DFT results

formula; space group; case; functional; result
LiRhAl2; No. 225; on the lattice of LiRhGa2; LDA; "DOS within ~0.2 eV of EF 0.379 states/eV per atom; average Fermi velocity 8.012 10⁵ m/s"
VO2; No. 136; on the lattice of NbO2; LDA; "DOS within ~0.2 eV of EF 0.734 states/eV per atom; near-EF spin polarization 98.37 %; maximum spin magnetic moment on a single atom 1.074 μ_B"